Crystal  Space group  System  Method  Remark  Result
Ba2ZrTiO6  No. 25  -2.25% biaxial strain in the (001) plane  rigid-ion Morse (force field)  doubtful  cell volume per atom 13.4 Å3/atom
CuSnO2  No. 99  -  PBE+D3(BJ)  -  density of states within about 0.2 eV of the Fermi energy 0.433 states/eV per atom; average Fermi velocity 3.305 10⁵ m/s; arithmetic mean of the Voigt and Reuss shear moduli 15.88 GPa; VRH Young's modulus 41.85 GPa; single-crystal elastic constant C11 140.7 GPa; single-crystal elastic constant C12 86.90 GPa
zirconium germanate  No. 65  -  HSE06 hybrid DFT  -  calculated band gap Eg 2.95 eV
LiCaP  No. 189  -  DFT-LDA  -  cell volume per atom 18.3 Å3/atom
Pb4HfZrSn2O12  No. 38  +0.5% biaxial strain in the (100) plane  PET-OMAD-S (machine-learned potential)  -  cell volume per atom 14.1 Å3/atom
TaW3GeSi7  Cm  +3% uniaxial strain along [010]  r2SCAN meta-GGA  -  E_strain 10.48 meV/atom; σ (uniaxial, tension positive) 8.379 GPa
RuNiPt2  No. 123  -  DFT-LDA  doubtful: it includes the strain energy of another functional's geometry  ΔEf 0.07 eV/atom
Fe2AsCl  -  sheet  GGA-PBE  -  total magnetic moment per atom 1.16 Bohr magnetons per atom